Crystal & Space group & Case & Functional & Result \\
\hline
La$_{2}$Ni$_{17}$ & R$\bar{3}$m & lattice parameters set to La$_{2}$Fe$_{17}$ values & PBEsol+DMFT & calculated E$_{gap}$ 0.00 eV \\
Co$_{5}$PdAl$_{6}$ & Cmmm & +0.5% uniaxial deformation along [010] & DFT (PBEsol) & average DOS within approximately ±0.4 eV of the Fermi level 0.521 states/eV per atom; spin polarisation of the electronic states near the Fermi level 16.95 %; largest on-site spin moment 0.304 Bohr magnetons; strain energy per atom 0.111 meV/atom; uniaxial tensile stress (negative in compression) 0.817 GPa \\
MnRuSi2 & P21 & - & DFT (r2SCAN) & crystal density 6.908 g/cm³; average nearest-neighbor distance 2.380 Å; unit-cell parameter a 4.649 Å; unit-cell edge length b 4.708 Å; cell parameter along the c axis 4.662 Å; lattice parameter β (conventional cell) 91.11 deg \\
LiCaFe$_{2}$F$_{7}$ & Imma & - & DFT (r2SCAN) & largest on-site spin moment 3.710 Bohr magnetons \\
C$_{2}$H$_{6}$Cd & P2$_{1}$/c & - & rVV10 & conduction-band effective mass 0.80 m_e \\
Ba$_{2}$SrHf$_{3}$O$_{9}$ & Cmmm & - & DFT (r2SCAN) & calculated E$_{g}$ (direct) 4.465 eV \\
Hf$_{4}$CO$_{2}$N & P4/mmm & - & MACE-MPA-0 (machine-learned potential) & lowest optical phonon frequency at Γ (imaginary shown as negative) -64.95 1/cm \\
CsLiTeBr4Cl2 & C2 & at 4 GPa & GW (G0W0@r²SCAN) & calculated E$_{gap}$ 3.91 eV \\